crystal & symmetry & functional & result \\
\hline
LaCu & Cmcm & r2SCAN & bare intraband plasma frequency ħω_p 3.49 eV; smallest eigenvalue of the unscreened plasma frequency tensor 3.02 eV; energy of the lowest-lying plasmon 11.76 eV; LSPR quality factor −ε′/ε″ (λ = 633 nm) 0.63; opaque-surface solar absorptance α$_{sol}$ 36 %; daylight transmission at 10 nm thickness 34 % \\
Cu(AsF$_{6}$)F & Imma & r2SCAN shifted to the HSE06 gap & refractive index n$_{a}$ at 589 nm 1.45; refractive index at 589 nm for light polarized along b 1.39; real part of the refractive index for E ∥ c at 589 nm 1.40 \\
Rb$_{2}$NaInBr$_{6}$ (rubidium sodium indium bromide) & I4/m & HSE06 & calculated E$_{g}$ (direct) 3.51 eV; calculated band gap with SOC 3.39 eV; calculated smallest same-k valence-to-conduction gap with SOC 3.39 eV \\
SrYAgSe$_{3}$ (strontium yttrium silver selenide) & C2/m & r2SCAN+rVV10 & avg. Bader charge (Ag) 0.26 e; avg. Bader charge (Sr) 1.52 e; avg. Bader charge (Y) 1.97 e; avg. Bader charge (Se) -1.25 e \\
Li$_{2}$HPO$_{3}$·H$_{2}$O & P2$_{1}$/c & r2SCAN+rVV10 & hole mass 8° off the ab-plane normal 1.7 m₀; valence-band hole effective mass at an angle of 8° to a 8.0 m₀; m$_{h}$* (∥ b) 14 m₀ \\
Na$_{2}$Li$_{2}$NpO$_{4}$ (sodium lithium neptunium oxide) & C2/m & r2SCAN & magnitude of the Np spin magnetic moment with spin-orbit coupling 2.38 Bohr magnetons \\
Mg$_{3}$Ir$_{2}$Si (magnesium iridium silicide) & Fd$\bar{3}$m & r2SCAN & real part of the dielectric function at 633 nm 7.2; dielectric loss factor ε″ at 633 nm wavelength 21 \\
AlMo$_{4}$Se$_{8}$ (aluminum molybdenum selenide) & F$\bar{4}$3m & r2SCAN & volume 20.7 A^3/atom \\